Task: estimate the TPSSh result for ordered PbHgS0.5Te1.5 (P3m1, no. 156) (in the unit cell of Cd2Hg2STe3).
Answer: calculated smallest direct gap 0.672 eV